{"formula": "orthorhombic ordered Sc₀.₈Ga₀.₂N", "sg": "Immm, no. 71", "xc": "DFT-PBEsol", "S-wave velocity of the polycrystalline material [km/s]": 5.411, "Debye temperature from elastic constants [K]": 804.7}
{"formula": "rhombohedral SnNaP", "sg": "R3m, no. 160", "xc": "PBEsol+D3", "formation energy from the elements [eV/atom]": -0.3}
{"formula": "monoclinic ordered Ta₀.₅Nb₀.₅W", "sg": "C2/m, no. 12", "case": "in the TaW₂Mo lattice", "xc": "DFT-HSE06", "DOS within ~0.2 eV of EF [states/eV per atom]": 0.640, "mean carrier speed at the Fermi energy [10⁵ m/s]": 7.004}
{"formula": "triclinic AsF₄", "sg": "P1, no. 1", "case": "under 3 GPa pressure", "xc": "SOGGA", "calculated band gap Eg [eV]": 4.2}